{"formula": "Al2Ga4P3Sb3", "sg": "P3m1, no. 156", "case": "Si_Ga (site 2 of 4), sublattice concentration 1/12", "xc": "vdW-DF3-opt2", "remark": "doubtful: it includes the strain energy of another functional's geometry", "substitution energy [eV]": 0.88}
{"formula": "Eu2OI2", "sg": "Ibam, no. 72", "case": "P_O, sublattice concentration 1/6", "xc": "PBEsol", "substitution energy [eV]": 4.62}
{"formula": "Mn3Co4Si", "sg": "I4/mmm", "case": "As substituting for Si, 1 in 4", "xc": "r2SCAN", "substitution energy [eV]": 0.81}
{"formula": "Al4Pt3IrY2", "sg": "P-4m2, no. 115", "case": "Ga_Al (site 1 of 3), sublattice concentration 1/16", "xc": "PBEsol", "substitution energy [eV]": 0.36}
{"formula": "SrRu2Ge2", "sg": "I4/mmm", "case": "As substituting for Ge, 1 in 10", "xc": "PET-OMat-S (machine-learned potential)", "substitution energy [eV]": -0.57}
{"formula": "ordered Si0.5Ge0.125Sn0.375", "sg": "Pmm2, no. 25", "case": "Ga_Si (site 3 of 3), sublattice concentration 1/16", "xc": "LDA", "remark": "doubtful: it includes the strain energy of another functional's geometry", "substitution energy [eV]": -0.09}
{"formula": "IrSn", "sg": "P-3m1", "case": "Cd substituting for Ir, 1 in 18", "xc": "r2SCAN", "substitution energy [eV]": 0.52}
{"formula": "Ti3Ga2O", "sg": "P4132", "case": "Al substituting for Ga, 1 in 8", "xc": "PBEsol", "substitution energy [eV]": 0.13}
{"formula": "titanium aluminum carbide 312 (Ti3AlC2)", "sg": "P63/mmc, no. 194", "case": "Sn_Ti (3-fold site), sublattice concentration 1/24", "xc": "r2SCAN+rVV10", "remark": "doubtful: it includes the strain energy of another functional's geometry", "substitution energy [eV]": 3.95}
{"formula": "gamma2-Mn5Al8", "sg": "R3m", "case": "Zn substituting for Mn (next to 6 Al and 6 Mn), 1 in 10", "xc": "PBEsol", "remark": "doubtful", "substitution energy [eV]": 0.95}
{"formula": "Sc6SiS5", "sg": "C2/m, no. 12", "case": "Ge_Si, sublattice concentration 1/4", "xc": "PBEsol", "substitution energy [eV]": -0.22}
{"formula": "Ba5Nb4O15", "sg": "P-3m1", "case": "Zr substituting for Nb (3-fold site), 1 in 4", "xc": "MACE-MPA-0 (machine-learned potential)", "substitution energy [eV]": 0.21}
{"formula": "Al3In3P5As", "sg": "P1, no. 1", "case": "Si_In (site 2 of 3), sublattice concentration 1/6", "xc": "SCAN", "remark": "doubtful: it includes the strain energy of another functional's geometry", "substitution energy [eV]": 1.33}
{"formula": "AlGa7N5As3", "sg": "P1, no. 1", "case": "P_N (site 3 of 5), sublattice concentration 1/10", "xc": "HSE06", "remark": "doubtful: it includes the strain energy of another functional's geometry", "substitution energy [eV]": -0.08}
{"formula": "Sc4C3", "sg": "I-43d, no. 220", "case": "Te_Sc, sublattice concentration 1/16", "xc": "TPSS", "remark": "doubtful: it includes the strain energy of another functional's geometry", "substitution energy [eV]": 4.33}
{"formula": "In3ScY2Se6", "sg": "C2/m, no. 12", "case": "Tl_In (site 2 of 2), sublattice concentration 1/12", "xc": "HSE06", "remark": "doubtful: it includes the strain energy of another functional's geometry", "substitution energy [eV]": -0.38}